Calculated properties

a 180°-twisted SnSe<sub>2</sub> bilayer with AbC CbA stacking (biaxial strain of +4%, stacking sequence read from the bottom up, capital letters denote anions) was studied in r²SCAN+rVV10 (remark: not checked against measurements), where its ΔE vs. AbC AcB stacking equals 111.53 meV per unit cell and its vertical distance between the nearest atomic planes of adjacent layers equals 3.944 Å.

antiparallel 2L HfS<sub>2</sub> at the AbC AcB → AbC BaC sliding midpoint (biaxial strain of -2%, stacking sequence read from the bottom up, capital letters denote anions) was studied in r²SCAN+rVV10 (remark: not checked against measurements), where its ΔE vs. AbC AcB stacking equals 11.32 meV per unit cell and its vertical distance between the nearest atomic planes of adjacent layers equals 3.159 Å.